Computed values

When AlInCr2O8 (P-3m1) is calculated with DSH, the theoretical direct gap Eg,dir is 2.662 eV.